Computed values

Calculations on gaseous H3PO4 (name: phosphoric acid) with ωB97X-D3(BJ) yield a P-O bond length (min.) of 1.462 Å, a maximum P–O bond length of 1.588 Å and an oxygen–hydrogen bond length of 0.964 Å.